Computed values

PBEsol gives Sc on C's site in 4H-SiC in P63mc (4H polytype, hexagonal (h) C site, charge +3, 2 unpaired electrons, Sc relaxed off the site, like an interstitial beside a vacancy) (remark: from a small supercell, whose images affect the defect strongly) a Sc self-force constant along the softest principal axis of 15.4 eV/Å², an on-site force constant of Sc along the intermediate principal axis of 24.4 eV/Å² and an on-site force constant of Sc along the stiffest direction of 26.6 eV/Å².